Task: estimate the r2SCAN+rVV10 result for non-crystalline (Al₂O₃)₀.₄₂₆(HfO₂)₀.₂₇₉(La₂O₃)₀.₁₂₄(TiO₂)₀.₁₇₁ (remark: a learned potential made the glass; this method failed its lab check; its conductivities tend to be low).
Answer: Allen-Feldman thermal conductivity (100 K) 0.396 W/(m K), Allen-Feldman thermal conductivity (150 K) 0.592 W/(m K), Allen-Feldman thermal conductivity (200 K) 0.744 W/(m K), Allen-Feldman thermal conductivity (250 K) 0.857 W/(m K), Allen-Feldman thermal conductivity (400 K) 1.04 W/(m K) and Allen-Feldman thermal conductivity (500 K) 1.11 W/(m K)